First-principles data

Task: estimate the r2SCAN result for B1 In2 N1 P2 [Cm] (-0.75% uniaxial strain along [001]).
Answer: lowest ω_opt(Γ) (< 0 if imaginary) 78.48 cm^-1

Task: estimate the PET-OMat-S (machine-learned potential) result for Al1 Ga5 N2 Sb4 [P3m1].
Answer: lowest ω_opt(Γ) (< 0 if imaginary) -47.08 cm^-1

Q: What does HSE06 give for Ag1 Cu2 Pt1 [Cmmm]?
A: The lowest ω_opt(Γ) (< 0 if imaginary) is 12.34 cm^-1.

Q: What does PET-MAD-S 1.6 (machine-learned potential) give for Cu2 Pb1 Se2 Te1 [Imm2]?
A: The lowest ω_opt(Γ) (< 0 if imaginary) is 37.35 cm^-1.

Q: What does r2SCAN give for Fe1 Ga2 Si1 [P63/mmc] (-3.6% biaxial strain in the (0001) plane, other dimensions held)?
A: The lowest ω_opt(Γ) (< 0 if imaginary) is 118.0 cm^-1.

Q: What does PET-OMAD-S (machine-learned potential) give for Hf2 Sn1 [I4/mmm]?
A: The lowest ω_opt(Γ) (< 0 if imaginary) is 145.3 cm^-1.

Task: estimate the PBEsol result for Cs1 I3 K2 [P-3m1].
Answer: lowest ω_opt(Γ) (< 0 if imaginary) 37.08 cm^-1

Task: estimate the r2SCAN+D3(BJ) result for F6 N1 S2 Sb1 [C2/m] (at 1 GPa).
Answer: lowest ω_opt(Γ) (< 0 if imaginary) 65.74 cm^-1

Task: estimate the PBEsol result for As1 Ga1 In4 Sb4 [Imm2] (at 4.5 GPa).
Answer: lowest ω_opt(Γ) (< 0 if imaginary) 17.20 cm^-1

Task: estimate the MACE-MPA-0 (machine-learned potential) result for As1 N2 S1 Ti4 [P-6m2].
Answer: lowest ω_opt(Γ) (< 0 if imaginary) 123.2 cm^-1

Q: What does MACE-MPA-0 (machine-learned potential) give for Mn1 Ta2 V3 [R-3m]?
A: The lowest ω_opt(Γ) (< 0 if imaginary) is 137.0 cm^-1.

Task: estimate the PET-OMAD-S (machine-learned potential) result for Ba2La2AgAuSe2Te4 [Amm2].
Answer: lowest ω_opt(Γ) (< 0 if imaginary) 28.71 cm^-1

Q: What does SevenNet-l3i5 (machine-learned potential) give for Mg1 Mo2 Rh3 [P4/mmm]?
A: The lowest ω_opt(Γ) (< 0 if imaginary) is 75.73 cm^-1.

Task: estimate the GFN1-xTB (tight binding) result for Hg1 Pb3 Se3 Te1 [R3m] (at 8 GPa).
Answer: lowest ω_opt(Γ) (< 0 if imaginary) 28.72 cm^-1

Q: What does PBEsol give for Ba2Bi3 [Immm] (+1% biaxial strain in the (001) plane)?
A: The lowest ω_opt(Γ) (< 0 if imaginary) is 37.38 cm^-1.

Task: estimate the HSE06+D3 result for Mo2 Se6 W1 [Cm] (at 1 GPa).
Answer: lowest ω_opt(Γ) (< 0 if imaginary) 119.7 cm^-1

Task: estimate the r2SCAN+D3(BJ) result for Mo2SSe2Te [Pm] (+2% biaxial strain in the (001) plane, other dimensions held).
Answer: lowest ω_opt(Γ) (< 0 if imaginary) 101.9 cm^-1

Q: What does r2SCAN+D3(BJ) give for Pt1 S4 Se2 Sn2 [P3m1]?
A: The lowest ω_opt(Γ) (< 0 if imaginary) is 22.32 cm^-1.

Q: What does PBEsol give for B2 Cu2 S3 Se1 [C2] (-2% biaxial strain in the (001) plane)?
A: The lowest ω_opt(Γ) (< 0 if imaginary) is 78.29 cm^-1, the relative permittivity εr (electronic contribution, averaged over directions) is 9.171 and the directionally averaged long-wavelength refractive index is 3.028.

Task: estimate the r2SCAN result for HfTaSi2CGe3 [Cm].
Answer: lowest ω_opt(Γ) (< 0 if imaginary) 74.96 cm^-1

Task: estimate the PBEsol result for C1 Ge3 O8 [P1] (on the lattice of Si3CO8).
Answer: lowest ω_opt(Γ) (< 0 if imaginary) 29.32 cm^-1

Q: What does SevenNet-0 (machine-learned potential) give for Mg1 O6 Sb2 [P-31m]?
A: The lowest ω_opt(Γ) (< 0 if imaginary) is 107.5 cm^-1.

Task: estimate the PBEsol result for Si2 V1 [Cmcm] (on the lattice of TiSi2).
Answer: lowest ω_opt(Γ) (< 0 if imaginary) 127.6 cm^-1

Q: What does r2SCAN give for P3 S2 Te1 Y6 [C2/m]?
A: The lowest ω_opt(Γ) (< 0 if imaginary) is 98.40 cm^-1.